Calculations on C9H7P3 (space group P-1) (+1% biaxial strain in the (001) plane) with HSE06+D3 yield a theoretical band gap of 1.93 eV.